{"compound": "NbFeSb half-Heusler", "system": "neutral native Fe interstitial (Fe_i), simulation box of 24 atoms", "method": "DFT (PBE)", "remark": "doubtful: the moment doesn't fit the electron count, so bands are partly filled on this k-mesh", "total spin moment per cell [Bohr magnetons]": 1.865, "highest spin magnetic moment among all atomic sites [Bohr magnetons]": 1.764}